Simulation summary

| Compound | System | Functional | Remark | Quadrupole coupling C_Q of ¹⁷O [MHz] |
|---|---|---|---|---|
| a-InGaZnO$_{4}$ at a low density of 5.53 g/cm³ | O atom (bonded to 2 In and 1 Ga; 3.64 Å from the defect) at interstitial H (charge +1; as a hydroxyl; nearest metals In at 2.6 Å, In at 2.6 Å, Zn at 2.8 Å, Ga at 3.0 Å and Ga at 3.0 Å) | LAK on r²SCAN geometries | such values missed their lab check; a learned potential made the glass | 6.53 |